DFT results

Crystal  Case  Theory  Remark  Result
SiGe(110)–vanadium nitride interface  -  r2SCAN with HSE06 band edges  this method failed its lab check  Schottky barrier height for electrons 0.96 eV; Schottky barrier height for holes 0.08 eV
interfacial F interstitial, TiSi(111) on Si(001)  1.12×10¹⁴ per cm²  HSE06  another sort of site lies lower; a nearly equal site gives another shift; an idealized interface; the same calculation in r2SCAN failed its lab check  segregation energy from bulk Si -1.91 eV; interfacial segregation energy relative to bulk TiSi -2.88 eV; partitioning energy (bulk TiSi minus bulk Si) 0.97 eV; change in the conduction-band Schottky barrier with dopant segregation (doped − undoped) -0.07 eV